crystal & symmetry & system & theory & remark & result \\
\hline
Σ3 [11̄0] (110)/(114) asymmetrical tilt grain boundary in diamond-structure silicon & - & - & DFT-r2SCAN & may depend on the cell's size & minimum Si-Si separation 2.30 Å \\
MoSi₂ & I4/mmm & C11b-type structure, fully relaxed shear deformation in the (110)[11̄1] system & DFT-r2SCAN & - & minimum Si–Si distance at maximum stress among atoms that are neighbors in the unstrained crystal 2.52 Å; maximum Si-Si distance at maximum stress among pairs that are neighbors at zero strain 2.98 Å; shortest Mo–Si bond length at peak stress among bonds present in the unstrained crystal 2.53 Å; largest separation of initially neighbouring molybdenum and silicon atoms at the highest stress reached 2.93 Å \\
(311) twin in C11b-type WSi₂ & - & - & DFT-r2SCAN & - & shortest Si-Si contact 2.42 Å; minimum Si-W internuclear distance 2.43 Å; shortest W-W contact 2.67 Å \\